| formula | case | method | remark | migration barrier into a neighboring W vacancy [eV] |
|---|---|---|---|---|
| Ti on W's site in amorphous W4N | mean over sites | r²SCAN | not checked against measurements; a learned potential made the glass; other atoms move most in some hops; sites were chosen for an easy hop of the host's atom | 0.44 |
| Ga substituted at the W position in non-crystalline WN | avg. over sites | RPBE on r²SCAN geometries | not checked against measurements; a learned potential made the glass; only 1 site gave a value; sites were chosen for an easy hop of the host's atom | 0.24 |
| Li substituted at the W position in non-crystalline W2N | avg. over sites | RPBE on r²SCAN geometries | not checked against measurements; a learned potential made the glass; sites were chosen for an easy hop of the host's atom | 0.34 |
| Ti substituted at the W position in non-crystalline W2N | avg. over sites | RPBE on r²SCAN geometries | not checked against measurements; a learned potential made the glass; some hops don't start from their lowest state; sites were chosen for an easy hop of the host's atom | 0.81 |
| Pd substituted at the W position in non-crystalline WN | avg. over sites | PBEsol on r²SCAN geometries | not checked against measurements; a learned potential made the glass; some hops don't start from their lowest state; sites were chosen for an easy hop of the host's atom | 0.16 |
| Ag substituted at the W position in non-crystalline WSi2 | avg. over sites | r²SCAN | not checked against measurements; a learned potential made the glass; other atoms move most in some hops; some hops end in hardly any well; sites were chosen for an easy hop of the host's atom | 0.74 |